{"formula": "hafnium zirconium oxide Hf3ZrO8", "sg": "P1", "xc": "r2SCAN", "volume [Å³ per atom]": 12}